{"formula": "isolated slab with 5 metal-atom layers built from bulk P21/c HfO2 in the (-111) orientation", "case": "H2O uptake: 4 per 44 Å² per face", "xc": "r²SCAN+rVV10", "remark": "not checked against measurements; some molecules are loosely bound and turn easily; sensitive to the arrangement of H; the k-mesh can miss a band edge", "electron affinity (from the bulk band edge, face with the higher vacuum level) [eV]": 0.92, "electron affinity (from the bulk band edge, face with the lower vacuum level) [eV]": 0.86}
{"formula": "a free-standing (100) film of 8 cation layers cut from tetragonal (P42/nmc) ZrO2", "case": "indexed on a 3.6 × 3.6 × 5.2 Å cell, with 3 HCl taken up on each face per 37 Å² cell", "xc": "one-shot HSE06 on r²SCAN+rVV10 orbitals and geometries", "remark": "not checked against measurements; some molecules are loosely bound and turn easily; sensitive to the arrangement of H; the k-mesh can miss a band edge", "electron affinity (from the bulk band edge, mean of both faces) [eV]": 3.49}
{"formula": "polar o-phase (Pca21) Hf0.5Zr0.5O2 (011) film with 8 layers of metal ions and vacuum on both sides", "case": "P ∥ c, alternating Hf/Zr planes, 1 NH3(ads)/37 Å² on each face", "xc": "r²SCAN+rVV10", "remark": "not checked against measurements; it may have no barrier to the lower form; sensitive to the arrangement of H; only metastable; the k-mesh can miss a band edge", "electron affinity (from the bulk band edge, polarization's positive face) [eV]": 0.97, "electron affinity (from the bulk band edge, polarization's negative face) [eV]": 3.04}